Simulation summary

Compound & Case & Method & Remark & Result \\
\hline
amorphous W$_{67}$B$_{33}$ alloy & - & r2SCAN meta-GGA & a learned potential made the glass; this method failed its lab check & total thermal conductivity (100 K) 1.97 W/(m K); total thermal conductivity (150 K) 2.78 W/(m K); total thermal conductivity (200 K) 3.54 W/(m K); total thermal conductivity (250 K) 4.27 W/(m K); total thermal conductivity (400 K) 6.47 W/(m K); total thermal conductivity (500 K) 7.97 W/(m K) \\
amorphous 69.6Ta$_2$O$_5$·21.4ZnO·8.9Al$_2$O$_3$ & - & r2SCAN meta-GGA & a learned potential made the glass & static dielectric constant 16.534 \\
amorphous 60HfO$_2$·27BaO·7ZrO$_2$·6SiO$_2$ & - & r2SCAN+rVV10 & a learned potential made the glass & density 7.255 g/cm³; Young's modulus 85.476 GPa; mean coordination of the cations 6.267; mean bond length 2.305 Å; formation energy -3.571 eV/atom \\
amorphous B53Si41P6 oxide & - & r2SCAN+rVV10 & a learned potential made the glass; the cells have voids & harmonic heat capacity (500 K) 1.07 J/(g K); harmonic heat capacity (600 K) 1.16 J/(g K) \\
a-Ta$_{28.57}$O$_{71.43}$ & As-on-Ta substitution (As$_{\mathrm{Ta}}$), ⟨…⟩ over sites & HSE06 hybrid DFT & this method failed its lab check; a learned potential made the glass & effective correlation energy U (charge -1) -1.64 eV \\
a-Ge$_{27}$As$_{27}$Se$_{20}$S$_{26}$ & - & r2SCAN+rVV10 & a learned potential made the glass & electronic dielectric constant 8.39; static dielectric constant 12.2 \\
amorphous Hf56La27Si17 oxynitride with 34% N & - & r2SCAN+rVV10 & a learned potential made the glass & density 7.75 g/cm³ \\
a-Si$_{0.84}$Mg$_{0.16}$O$_{1.12}$N$_{0.48}$ & - & r2SCAN+rVV10 & a learned potential made the glass & mean Born charge (Mg) 2.05 e; mean Born charge (N) -2.13 e; mean Born charge (O) -1.79 e; mean Born charge (Si) 3.22 e \\
amorphous Al50Si50 oxynitride with 12% N & - & HSE06 hybrid DFT & a learned potential made the glass & computed gap with tail states 4.916 eV \\
amorphous Hf51Zr29Y12Ti8 oxide & - & r2SCAN+rVV10 & a learned potential made the glass & mean Born charge (Hf) 5.00 e; mean Born charge (O) -2.52 e; mean Born charge (Ti) 4.70 e; mean Born charge (Y) 4.04 e; mean Born charge (Zr) 5.10 e \\
amorphous 81.9SnO$_2$·14.5SiO$_2$·3.6Ga$_2$O$_3$ & - & r2SCAN+rVV10 & a learned potential made the glass & density 5.832 g/cm³; Young's modulus 108.037 GPa; mean coordination of the cations 5.451; mean bond length 2.009 Å; formation energy -1.886 eV/atom \\
amorphous Si44Se56 & - & r2SCAN+rVV10 & a learned potential made the glass & electronic dielectric constant 5.68; static dielectric constant 7.37 \\